Calculated properties

[DFT-LDA] ScIr₂Co [No. 12]: magnetization M = 0.15 Bohr magnetons per atom